First-principles data

reaction Cu(Cp)* + H* → Cu* + CpH* on Al-terminated θ-CuAl2(001)
functional: harmonic transition-state theory on RPBE//rev-vdW-DF2
remark: the surface itself rearranges; the saddle is only one stage's, and another may be higher; DFT didn't follow the whole path
log10 of the backward rate constant in s⁻¹ (300 °C, per site at unit coverages): 6.0

the reaction SiHF3* → SiHF2* + F* on Si-terminated hexagonal MoSi2(10-11)
functional: harmonic transition-state theory on optB88-vdW//rev-vdW-DF2
remark: the same calculation in rev-vdW-DF2 missed its lab check on barriers; the surface itself rearranges; a pose with a barely broken bond is lower
log10 of the backward rate constant in s⁻¹ (300 °C, per site at unit coverages): 4.1

dissociation of adsorbed PO into adsorbed O and P on Si-terminated NbSi2(10-12)
functional: harmonic transition-state theory on optB88-vdW//rev-vdW-DF2
remark: the same calculation in rev-vdW-DF2 missed its lab check on barriers; the surface itself rearranges
log10 of the backward rate constant in s⁻¹ (300 °C, per site at unit coverages): -2.5

the reaction Si2H6* → SiH3SiH2* + H* on Si-terminated C54-TiSi2(111) precovered with 3.7 N(CH3)2 per nm², 1.36 nm² cell
functional: harmonic transition-state theory on rev-vdW-DF2
remark: this method missed its lab check on clean surfaces' barriers; the layer rearranges into a higher form than its reference, and a lower one may exist; the barrier may be far too high, as the top wasn't joined to the reactant; no saddle, as the path falls straight to the products
log10 of the backward rate constant in s⁻¹ (300 °C, per site at unit coverages): 3.0
log10 of the reaction probability per collision from the gas (300 °C, if the layer doesn't block it): -8.3

elementary step CH3CH2CH3* → CH3CH2CH2* + H* on the Al-terminated (110) surface of γ-TiAl
functional: harmonic transition-state theory on r²SCAN+rVV10//rev-vdW-DF2
remark: the same calculation in rev-vdW-DF2 missed its lab check on barriers; a lower minimum than the products' lies just after the saddle; the slab's lower magnetic state isn't used
log10 of the backward rate constant in s⁻¹ (300 °C, per site at unit coverages): 1.7

reaction Ni(CH2CHCH2)(Cp)* → Ni(cyclo[CCHCHCHCH])(CH2CHCH2)* + H* on Al/Ni-terminated NiAl(110) precovered with 0.6 Ni(Cp) per nm², in-plane cell area 1.64 nm²
functional: harmonic transition-state theory on RPBE//rev-vdW-DF2
remark: DFT didn't follow the whole path
log10 of the backward rate constant in s⁻¹ (300 °C, per site at unit coverages): 2.1
log10 of the reaction probability per collision from the gas (300 °C, if the layer doesn't block it): -18.3

surface reaction SiHI2_ads → SiI2_ads + H_ads on NiSi(111), Ni/Si termination
functional: harmonic transition-state theory on r²SCAN+rVV10//rev-vdW-DF2
remark: the same calculation in rev-vdW-DF2 missed its lab check on barriers; the surface itself rearranges; a bond is so stretched that an adsorbate may be little more than its pieces; no saddle, as the path falls straight to the products
log10 of the backward rate constant in s⁻¹ (300 °C, per site at unit coverages): 4.5

H-transfer step from adsorbed SiH3F to the Rh(111) surface, SiH3F* → SiH2F* + H*
functional: harmonic transition-state theory on rev-vdW-DF2
remark: this method missed its lab check on barriers; it probably has a faster way to split; no saddle was found on the path; a reactant or product has no intact minimum; further bonds break past the saddle
log10 of the backward rate constant in s⁻¹ (300 °C, per site at unit coverages): 1.5

F-transfer step from adsorbed Al(CH3)3F to the W(110) surface, Al(CH3)3F* → Al(CH3)3* + F*
functional: harmonic transition-state theory on RPBE//rev-vdW-DF2
remark: only an estimate, as no saddle converged
log10 of the backward rate constant in s⁻¹ (300 °C, per site at unit coverages): 11.4

reaction HCOOH* → HCO* + OH* on Ru(0001) precovered with 1.9 (EtCp) per nm², in-plane cell area 1.59 nm²
functional: harmonic transition-state theory on RPBE//rev-vdW-DF2
remark: an adsorbed state may be short-lived
log10 of the backward rate constant in s⁻¹ (300 °C, per site at unit coverages): 9.5

the reaction Al(CH2CHCH2)(N(CH3)2)2* → Al(N(CH3)2)2* + CH2CHCH2* on Al/Co-terminated CoAl(110)
functional: harmonic transition-state theory on optB88-vdW//rev-vdW-DF2
remark: the same calculation in rev-vdW-DF2 missed its lab check on barriers
log10 of the backward rate constant in s⁻¹ (300 °C, per site at unit coverages): 6.1
log10 of the reaction probability per collision from the gas (300 °C): 0.0

bond cleavage in Mo(NH2)(OH)* yielding MoO(NH2)* and H* on the Mo/N-terminated (001) facet of β-phase Mo2N
functional: harmonic transition-state theory on RPBE//rev-vdW-DF2
log10 of the backward rate constant in s⁻¹ (300 °C, per site at unit coverages): -0.7

reaction Cu(cod)* + O* → Cu(cyclo[CH2CH2CHCHCH2CHCHCH])* + OH* on Cu(111), cod: 1,5-cyclooctadiene
functional: harmonic transition-state theory on RPBE//rev-vdW-DF2
log10 of the backward rate constant in s⁻¹ (300 °C, per site at unit coverages): 9.5

the reaction SiH3SiHSiH3* → SiH3SiH* + SiH3* on Co/Si-terminated CoSi2(110)
functional: harmonic transition-state theory on RPBE//rev-vdW-DF2
remark: the barrier may be far too high, as the path may not begin at the reactant's lowest pose; no saddle, as the path falls straight to the products
log10 of the backward rate constant in s⁻¹ (300 °C, per site at unit coverages): 4.5

reaction Mo((CH3)3CN)2(N(CH3)2)* → Mo((CH3)3CN)2* + N(CH3)2* on Mo(110)
functional: harmonic transition-state theory on RPBE//rev-vdW-DF2
remark: a ligand is bound by another atom than usual
log10 of the backward rate constant in s⁻¹ (300 °C, per site at unit coverages): 1.3

SiCl4(ads) → SiCl3(ads) + Cl(ads) on Si-terminated RhSi(011) (MnP type, axes b < a < c)
functional: harmonic transition-state theory on RPBE//rev-vdW-DF2
log10 of the backward rate constant in s⁻¹ (300 °C, per site at unit coverages): -5.4
log10 of the reaction probability per collision from the gas (300 °C): -16.0